{"compound": "Cu2InGaSe2S2", "space_group": "Fmm2, No. 42", "method": "DFT (PBEsol)", "volume [Å³ per atom]": 21.0}
{"compound": "Ba2ScSnO6", "space_group": "Fm-3m, No. 225", "method": "LAK", "calculated E_gap [eV]": 0.00}